First-principles data

We ran SevenNet-l3i5 (machine-learned potential) on ZnNi$_{2}$Ga intermetallic (P4/mmm) (remark: doubtful: it relaxed to a cell whose proportions differ from the given one's by over 8%) and found that its volume is 12.3 Å³/atom.
When LaInGaSn intermetallic (Pmmm) is calculated with PET-OMAD-S (machine-learned potential), the lowest optical phonon at the zone centre (negative if imaginary) is 40.11 cm⁻¹.
We ran HISS on WPt$_{2}$Ni intermetallic (I4/mmm) and found that its calculated band gap is 0.00 eV.
When Sr$_{4}$MgAg intermetallic (P4/mmm) is calculated with r²SCAN-L, the density of states within about 0.2 eV of the Fermi level is 1.097 states/eV per atom.
When Pb$_{2}$Nb$_{2}$O$_{7}$ (lead niobium oxide) (C2/m) is calculated with r2SCAN, the electron effective mass is 0.67 m_e.
We ran r2SCAN on Ni$_{2}$CuIn intermetallic (Fm$\bar{3}$m) and found that its volume is 12.9 Å³/atom.
When zinc-blende aluminum antimonide ((110) plane strained biaxially by +1.5%) is calculated with r2SCAN, the energy relative to the unstrained cell is 4.781 meV/atom and the mean in-plane stress, positive in tension is 1.708 GPa.
We ran SevenNet-0 (machine-learned potential) on InSnSb (indium tin antimonide) (P3m1) (remark: without LO-TO splitting) and found that its highest zone-center phonon is 103 cm-1.
When ordered FrAu$_{3}$Se$_{0.5}$S$_{1.5}$ (Cm) is calculated with r2SCAN, the longitudinal speed of sound in a polycrystal is 1.512 km/s, the transverse speed of sound in a polycrystal is 0.782 km/s and the elastic Debye temperature is 82.74 K.
We ran r²SCAN+rVV10 on Mg$_{2}$Ga$_{2}$S$_{5}$ (magnesium gallium sulfide) (P$\bar{3}$m1) (remark: doubtful: it includes the strain energy of another functional's geometry) and found that its formation energy is -1.27 eV/atom.
When Th$_{2}$NAsO (P3m1) ((0001) plane strained biaxially by +0.5%) is calculated with PBEsol, the energy relative to the unstrained cell is 0.745 meV/atom and the mean in-plane stress, positive in tension is 1.223 GPa.
We ran PBEsol+DMFT on Pb$_{2}$Fe$_{2}$OS$_{2}$F$_{2}$ (I4/mmm) (with the lattice vectors of Ba$_{2}$Fe$_{2}$OS$_{2}$F$_{2}$) and found that its largest lasting moment of a d shell in the paramagnet is 3.806 μB and its largest instantaneous moment of a d shell is 3.834 μB.